Calculated properties

cobalt interstitial embedded in the layer of an unsupported 1T-HfS₂ monolayer
functional: r²SCAN+rVV10
remark: the same atoms are lower as another defect; not checked against measurements
charge-neutral formation energy, hcp Co reference: 1.33 eV

Se on S's site beside a vacancy of S across the layer in free-standing monolayer 2H-WS2
functional: r²SCAN+rVV10
remark: a lower bound, as the guest's own compounds aren't counted; not checked against measurements
formation enthalpy of the neutral defect in the W-rich limit, with the Se chemical potential set by solid Se: 1.07 eV
formation enthalpy of the neutral defect in the S-rich limit, with the Se chemical potential set by solid Se: 3.62 eV

adjacent Fe-on-Mo and O-on-S substitution pair in suspended monolayer 2H-MoS₂
functional: rev-vdW-DF2
remark: not checked against measurements
formation energy when neutral (from bcc Fe, O2 gas, bcc Mo and α-S): 1.87 eV

F_Se defect in freestanding single-layer 2H-WSe₂ at −2% biaxial strain
functional: rev-vdW-DF2
remark: a lower bound, as the guest's own compounds aren't counted; not checked against measurements
ΔEf, neutral charge state, W-rich, F supplied by F₂ gas: -1.33 eV
ΔEf, neutral charge state, Se-rich, F supplied by F₂ gas: -0.60 eV

O on N's site beside O on N's site in free-standing monolayer h-BN
functional: r²SCAN+rVV10
remark: depends on the cell's size; a lower bound, as the guest's own compounds aren't counted; not checked against measurements
ΔEf, neutral charge state, B-rich, O supplied by O₂ gas: -4.55 eV
ΔEf, neutral charge state, N-rich, O supplied by O₂ gas: 0.83 eV

interstitial Zr inside the layer in free-standing monolayer ZrNCl (β)
functional: HSE06 hybrid DFT
remark: the same atoms are lower as another defect; not checked against measurements
charge-neutral formation energy, hcp Zr reference: 3.83 eV

Nb on Sn's site in free-standing monolayer 1T-SnS2
functional: r²SCAN+rVV10
remark: not checked against measurements
formation energy in the neutral charge state (chemical potentials from bcc Nb and α-Sn): -1.15 eV

vanadium on Mo's site beside O on Se's site in free-standing monolayer 2H-MoSe2
functional: r²SCAN+rVV10
remark: a lower bound, as the guest's own compounds aren't counted; not checked against measurements
neutral defect formation energy under Mo-rich conditions (V referenced to bcc V, O to O₂ gas): -2.64 eV
neutral defect formation energy under Se-rich conditions (V referenced to bcc V, O to O₂ gas): -3.66 eV